Computed values

formula & symmetry & system & theory & calculated band gap [eV] & experiment \\
\hline
C & R-3m & under biaxial strain of -2% in the (0001) plane & GGA-PBE & 0.00 & unstrained C (diamond, Fd-3m): band gap 5.33 eV \\